First-principles data

- BiHg2K2Sb (P-6m2), neutral Bi vacancy, 24-atom cell: DFT (PBEsol) average outward relaxation of the first-neighbor shell around the defect -0.210 Å, maximum host-atom displacement 0.210 Å
- ordered Mg0.8Cd0.2Se (Cm), neutral Se vacancy (site 1 of 5), 30-atom cell: DFT (r2SCAN) average outward relaxation of the first-neighbor shell around the defect -0.295 Å, maximum host-atom displacement 0.908 Å